Task: estimate the r²SCAN+rVV10 on rev-vdW-DF2 geometries result for an ordered monolayer of the amine C8H19N (R-NH2 → RNH2*, R = octyl) on clean (110) facet of RuO2 (remark: not checked against measurements; r2SCAN+rVV10's magnetism here may be an artefact; a small difference, which magnifies errors; at one density or more, without spin, though the layer may be magnetic).
Answer: differential reaction energy per molecule from 2.55 to 3.40 molecules/nm² (negative = favorable) -1.9 eV and differential reaction energy per molecule from 3.40 to 5.10 molecules/nm² (negative = favorable) -1.1 eV

Task: estimate the LAK ΔSCF on r²SCAN geometries result for a Ga atom (with a share of the trapped electrons; neighbours O at 1.86, 1.89 and 1.94 Å; nearest metal Ga at 2.47 Å; 3.79 Å from the defect) at interstitial H (charge -1; as a hydroxyl; nearest metals Zn at 2.4 Å, Zn at 2.5 Å, Ga at 2.6 Å, Zn at 2.7 Å and Ga at 3.2 Å) in a-Ga-Zn-O (cation ratio Ga:Zn = 1:2) (remark: not checked against measurements; a learned potential made the glass; the structure isn't a minimum in HSE06; metals trap two of the electrons, and in HSE06 such forms are almost never as stable as charge +1; includes a lasting rearrangement of the glass; without the cell's charged background, about 0.2 eV higher per unit of positive charge).
Answer: XPS chemical shift ΔEb of the Ga 2p level relative to its mean in the defect-free film 0.09 eV

Task: estimate the CCSD(T) with measured sublimation enthalpies result for the overall reaction WCl6 (g) → W (s) + 3 Cl2 (g).
Answer: enthalpy change of the reaction at 298 K 5.73 eV

Task: estimate the transition-state theory with Eckart tunneling on ωB97M-V//ωB97X-D3(BJ) result for the gas-phase reaction HfCp2Cl2 + cyclo[NHSiH2NHSiH2] → Hf(NHSiH2NHSiH2(cyclo[CHCHCHCHCH]))CpCl2 (second reactant: a molecular model of a silazane ring of two Si; surface modeled: silicon nitride) (remark: not checked against measurements; another of the model's groups binds in the highest saddle, which may lie too low; a structure keeps a stray imaginary mode; part of the path wasn't followed, so the barrier may be higher).
Answer: log10 of the high-pressure-limit rate constant (cm³ molecule⁻¹ s⁻¹) at 100 °C -27.9, log10 of the high-pressure-limit rate constant (cm³ molecule⁻¹ s⁻¹) at 200 °C -25.5, log10 of the high-pressure-limit rate constant (cm³ molecule⁻¹ s⁻¹) at 300 °C -23.9 and log10 of the high-pressure-limit rate constant (cm³ molecule⁻¹ s⁻¹) at 400 °C -22.7

Q: What does r²SCAN give for an extra Ag atom in organosilicate glass (SiCOH) with CH2 as a quarter of its bridges (Fermi level at mid-gap) (remark: not checked against measurements; the glass is a bond-switching model)?
A: The equilibrium charge state is 1 e.

Q: What does RPBE//rev-vdW-DF2 give for the reaction AlH(CH3)Cl* → Al(CH3)Cl* + H* on Al/Cu-terminated η2-CuAl(001) (axes b < c < a)?
A: The intrinsic activation energy of the surface step, from the adsorbed reactant is 0.74 eV and the energy of the activated complex relative to the reactant in the gas phase is -0.64 eV.

Task: estimate the r²SCAN-D4//ωB97X-D3(BJ) result for the reactant complex of the gas-phase ligand exchange Cu(iPr-amd) + TiCl4 → CuCl + Ti(iPr-amd)Cl3 (singlet; iPr-amd: N,N'-diisopropylacetamidinate) (remark: not checked against measurements).
Answer: relative enthalpy at 298 K (vs. separated reactants) -148.8 kJ mol⁻¹

Task: estimate the r²SCAN on HSE06 geometries result for a lithium dopant on a gallium site (Li_Ga) in β-gallia [C2/m] (charge -1, spin 1/2, on the Ga site with 4 O at a mean 1.84 Å, about Cs symmetry, nucleus: Ga with 6 O at 1.93 to 2.12 Å, 4.7 Å from the atom with the most spin, mean of 2 alike).
Answer: ⁶⁹Ga quadrupole coupling constant 12.3 MHz and site spin magnetisation (Voronoi-cell integration) 0.000 electrons

Q: What does HSE06 ΔSCF on r²SCAN+rVV10 geometries give for a surface Al atom (bonded to 3 O, and to O of the adsorbate; 0.1 Å below the adsorbate-free surface's top heavy atom) beside intact adsorbed acetylacetone (enol) on bare amorphous Al2O3 (coverage 0.90 per nm²) (remark: one small patch, and a learned potential made the glass; its calibration, in a metal, may not carry over; at best metastable, as a reacted form is lower)?
A: The BE(Al 2p3/2) relative to E_vac of the surface prior to adsorption (single-line experimental calibration) is 79.54 eV.

Q: What does HSE06 on r²SCAN geometries give for a Ga atom (bonded to 5 O at 1.90 to 2.01 Å) in a-Ga-Zn-O (cation ratio Ga:Zn = 5:1) (quenched, defect-free, sample ID 8) (remark: such values missed their lab check; a learned potential made the glass)?
A: The C_Q (e²qQ/h) of ⁷¹Ga is 6.8 MHz.

Task: estimate the r²SCAN ΔSCF on HSE06 geometries result for an O atom (bonded to 1 H at 0.97 Å and 2 In at 2.11 to 2.20 Å; bonded to the added H; 3.0 Å into the amorphous In2O3 from the interface) at an In vacancy with added 3 H (charge 0; 3.4 Å into the amorphous In2O3 from the interface) in a stack of amorphous In2O3 with an amorphous HfO2 overlayer (remark: atoms' shifts narrowly missed their lab check; one small model of the interface; includes a wider rearrangement of the stack).
Answer: O 1s XPS peak shift toward higher binding energy from the average position inside the amorphous In2O3 before the defect is introduced 1.24 eV

Task: estimate the r²SCAN+rVV10 result for a Cl atom (in ClH2Si; bonded to Si) of reacted SiH2Cl2 (split into ClFH2Si (with F from the slab, with no bond to the surface) and Cl (on Al)) on AlN(10-10), with one F on each top Al and one H on each top N (θ = 1.08 nm⁻²) (remark: other products may be lower).
Answer: bond length d(Cl-Si) 2.04 Å and perpendicular height above the outermost heavy atom of the adsorbate-free substrate 1.9 Å

Task: estimate the r²SCAN ΔSCF on r²SCAN+rVV10 geometries result for a Hf atom (bonded to 3 N and 5 C) of intact adsorbed HfCp(NMe2)3 on bare NiSi(010), in the setting Pnma, whose b is the shortest axis (coverage 0.44 per nm²) (remark: not checked against measurements; the thin slab distorts; the surface is metastable, as it has a lower form; less sure for a transition metal in a compound).
Answer: core-level Hf 4f7/2 binding-energy shift (relative to Hf bonded to 3 N and 5 C in gaseous HfCp(NMe2)3, after adding the adsorbate-free surface's work function) 0.46 eV, initial-state part of the Hf 4f7/2 shift (relative to Hf bonded to 3 N and 5 C in gaseous HfCp(NMe2)3, after adding the adsorbate-free surface's work function) 2.58 eV and final-state (screening) part of the Hf 4f7/2 shift (relative to Hf bonded to 3 N and 5 C in gaseous HfCp(NMe2)3, after adding the adsorbate-free surface's work function) -2.12 eV

Q: What does RPBE//rev-vdW-DF2 give for the reaction MoO2(acac)2* → MoO(acac)2* + O* on Mo(110) precovered with 4.6 NH per nm² (1.75 nm² cell, acac: acetylacetonate) (remark: the barrier may be too high, as the path starts above the reactants' lowest state; the layer rearranges into a higher form than its reference, and a lower one may exist)?
A: The intrinsic activation energy of the surface step, from the adsorbed reactant is 0.53 eV and the energy of the activated complex relative to the reactant in the gas phase is -1.40 eV.

Q: What does r²SCAN ΔSCF give for a Hf atom (bonded to 7 O at 2.08 to 2.22 Å; 1.9 Å from the defect's centre; 5.1 Å into the monoclinic HfO2(010) from the electrode's outer plane) at an O vacancy (4.1 Å into the monoclinic HfO2(010) from the electrode's outer plane) in a stack of Pt(111)-electrode/monoclinic HfO2(010)/Pt(111)-electrode structure (remark: atoms' shifts narrowly missed their lab check; one small model of the interface; atoms move off their sites; the defect has rebonded away from its first site; the oxide's binding energies are probably too high)?
A: The Hf 4f binding-energy shift from gaseous HfF4 (Fermi-level reference for the solid, vacuum-level reference for the gas) is -8.51 eV.

Q: What does transition-state theory with Eckart tunneling on CCSD(T)//ωB97X-D3(BJ) give for the reaction of WCl5I with HI to form WCl4I2 and HCl in the gas phase (remark: the same calculation in ωB97M-V missed its lab check on rates; its basis overbinds saddles with such heavy atoms, so the barrier is probably too low)?
A: The log10 of the high-pressure-limit rate constant (cm³ molecule⁻¹ s⁻¹) at 100 °C is -28.6, the log10 of the high-pressure-limit rate constant (cm³ molecule⁻¹ s⁻¹) at 200 °C is -25.3, the log10 of the high-pressure-limit rate constant (cm³ molecule⁻¹ s⁻¹) at 300 °C is -23.2 and the log10 of the high-pressure-limit rate constant (cm³ molecule⁻¹ s⁻¹) at 400 °C is -21.7.

Task: estimate the B3LYP-D4/C-PCM with no outer waters result for [Sc(C3H2O4)2(H2O)2]⁻(aq) (octahedral, singlet, ligand bound by 4 carboxyl O; ligand, in any protonation state: malonate).
Answer: highest harmonic vibrational frequency 3828 cm-1

Task: estimate the rev-vdW-DF2 result for the reaction SiI* + H* → HI* + Si* on Si-terminated TaSi2(10-12) precovered with 7.9 Si per nm² (simulation cell of 1.53 nm² in the surface plane) (remark: not checked against measurements; the surface itself rearranges).
Answer: reaction energy with each species adsorbed separately 0.99 eV

Q: What does B3LYP-D4/C-PCM give for INT3 of Si-O bond cleavage in the SiF3-OSiH3 cluster model of SiO2 by HF in aqueous solution (6 further explicit waters, etchant at 1 mol/L, associative path; at this point: adduct)?
A: The d(Si–O) for the bond to the leaving group is 1.879 Å.

Q: What does HISS give for Cl on O's site in amorphous InGaZnO4 of low density (4.75 g/cm³) (at an O site originally bonded to Zn at 1.95 Å, Zn at 2.00 Å, Zn at 2.05 Å, In at 2.06 Å, Fermi level at the conduction band minimum, against ½Cl2 and ½O2) (remark: a learned potential made the glass; not checked against measurements; one site in one model; includes a lasting rearrangement of the glass)?
A: The defect formation energy, q = +1 is 1.58 eV.

Q: What does r²SCAN+rVV10 give for the reaction Si-O + NH3 → Si-NH2 + H-O of one molecule with one Si-O bond in densified amorphous SiO2 (at one 1.62 Å bond picked as typical, with the attacked Si bonded to 4 O, and the leaving O to 2 Si at an angle of 125° to the bond) (remark: the glass is a bond-switching model; a higher saddle may lie on the way)?
A: The calculated gamma-point energy gap of the simulation cell at the TS geometry is 5.22 eV.

Q: What does r²SCAN give for Pca2_1 HfO2:Sr with 3.12% Sr on the cation sublattice and 1.56% compensating plus 3.12% uncompensated V_O on the O sublattice (zero external stress, one Hf31SrO61 SQS supercell, one domain, index 1 for the long axis and 3 for the polar axis, pointing along P relative to fluorite) (remark: not checked against measurements)?
A: The elastic constant C11 is 352 GPa, the elastic constant C22 is 376 GPa, the elastic constant C33 is 373 GPa, the elastic constant C23 is 124 GPa, the elastic constant C13 is 106 GPa and the elastic constant C12 is 137 GPa.

Q: What does DD-PBE0 on HSE06 geometries give for a platinum dopant on a silicon site (Pt_Si) in β-silicon carbide (3C polytype, charge +1, spin 1/2, about C1 symmetry, nucleus: Si with 4 C at 1.88 Å, 3.15 Å from the atom with the most spin) (remark: the isotropic part lacks core polarization)?
A: The ²⁹Si a_iso is -12.2 MHz and the ²⁹Si dipolar hyperfine coupling T (A∥ = a_iso + 2T) is -1.42 MHz.

Q: What does optB88-vdW//rev-vdW-DF2 give for cyclo-CH(SiI3)CHCHCHCH/CoSi2(110) (Co/Si termination) (remark: the same calculation in rev-vdW-DF2 missed its lab check)?
A: The E_ads (negative if bound) is -1.72 eV and the formation energy w.r.t. HI(g) + SiH4(g) + CH4(g) + H2(g) is 2.00 eV.

Task: estimate the RPBE result for silver diffusion along the Σ5 (210)[001] symmetric tilt grain boundary in fcc rhodium (remark: the same calculation in r2SCAN missed its lab check).
Answer: substitutional silver energy relative to the most stable silver state there 0.00 eV, energy difference between the substitutional Ag–vacancy pair on Rh sites and the most stable state of Ag there 0.77 eV and excess energy of interstitial or interstitialcy Ag over the most favorable Ag state there 1.02 eV

Task: estimate the transition-state theory with Eckart tunneling on r²SCAN-D4//ωB97X-D3(BJ) result for the reaction of Nb(OH)2Cl3 with H2O to form Nb(OH)3Cl2 and HCl in the gas phase (remark: the same calculation in ωB97M-V missed its lab check on rates).
Answer: log10 of the high-pressure-limit rate constant (cm³ molecule⁻¹ s⁻¹) at 100 °C -13.2, log10 of the high-pressure-limit rate constant (cm³ molecule⁻¹ s⁻¹) at 200 °C -13.1, log10 of the high-pressure-limit rate constant (cm³ molecule⁻¹ s⁻¹) at 300 °C -13.1 and log10 of the high-pressure-limit rate constant (cm³ molecule⁻¹ s⁻¹) at 400 °C -13.0

Q: What does DD-r²SCAN give for the lanthanum-hydrogen pair (La_Hf–H_i) in o-hafnium dioxide [Pca2_1] (ground-state structure at each charge state q) (remark: not checked against measurements)?
A: The lowest principal elastic dipole moment at charge -2 and EF = Ev (positive sign: defect expands the lattice) is 17.0 eV, the intermediate principal value of the elastic dipole tensor (positive = expansive) for charge state -2, Fermi level at the VBM is 20.5 eV and the maximum principal elastic dipole, charge -2, EF − E_VBM = 0 (positive for expansion) is 35.2 eV.

Q: What does r²SCAN give for the O atom (of those within 4 Å) whose 1s level changes most at an O vacancy (charge 0) in amorphous oxide with a metal composition of In:Ga:Zn = 3:1:1 (remark: such values missed their lab check; a learned potential made the glass; some sites may ionize in a larger cell; some sites aren't minima in HSE06; some sites include a lasting rearrangement of the glass)?
A: The average of abs(C_Q) for oxygen-17 over the 6 sites where it is bound to 3 In is 4.96 MHz, the ¹⁷O NMR quadrupolar coupling magnitude abs(C_Q), averaged over the 4 sites with 3 O–In and 1 O–Ga bonds each is 2.49 MHz and the average absolute quadrupolar coupling constant C_Q of O-17, 3 sites bonded to 1 In, 1 Ga and 2 Zn is 2.81 MHz.

Task: estimate the r²SCAN result for bulk ZnTe (F-43m) in which 3.12% of the tellurium sites are occupied by chlorine (impurity density 5.6×10²⁰ cm⁻³) (periodic dopant array, charge state q = 0, cell fixed to the undoped r2SCAN+rVV10 lattice, no SOC) (remark: not checked against measurements; its carriers are neither clearly free nor bound).
Answer: conduction-band velocity normalised to the undoped value, after correction for supercell folding, at the energy to which one electron per dopant would fill the band 0.98, spectral weight of the unfolded conduction band at the level corresponding to one electron per dopant 91 %, fraction of conduction-band weight on chlorine at the level one electron per dopant would fill to 3.2 % and percentage contribution of the replaced atom to the undoped conduction band, at the level it would fill to if each dopant gave one electron 1.4 %

Q: What does r²SCAN with HSE06 band edges give for Ni on Sc's site in cubic Sc2O3 [Ia-3] (on the 8a site with 6 O neighbours at a mean 2.12 Å) (remark: this method missed its lab check on levels)?
A: The zero-phonon line (ZPL) for electron capture at q = 0 is 3.73 eV, the reorganization energy for electron capture by the q = 0 defect is 1.12 eV, the mean energy of the phonons coupled to electron capture by a center of charge 0 is 68 meV, the HR factor S, lower limit (e⁻ capture, charge state 0) is 16.5, the classical ΔEb for nonradiative electron capture at charge 0 is 1.51 eV and the luminescence band width at room temperature for capture of an electron by the defect with charge 0 is 0.70 eV.

Q: What does r²SCAN give for molybdenum phosphide (MoP) [P-6m2] (WC-type phase, under pure shear stress on (10-10) along [-12-10]) (remark: this method missed its lab check)?
A: The ideal shear strength (first maximum of the true stress) is 17.2 GPa and the τ_ideal/G is 0.141.

Q: What does r²SCAN+rVV10 give for the reaction N-H* + Al(OiPr)3 → N-Al(OiPr)2* + iPrOH (first ligand exchange) on NH2/NH-terminated β-Si3N4(0001) (6.0 and 6.0 nm⁻², respectively) (periodic cell with a 1.50 nm² cross section)?
A: The energy of the slab's highest occupied state with respect to vacuum after reaction and desorption of any gaseous byproduct is -4.23 eV, the slab LUMO energy relative to vacuum after the reaction step (any gaseous product removed) is -0.69 eV and the change in slab dipole per cell along the outward normal from before to after the step, once any volatile product has left is 0.02 e Å.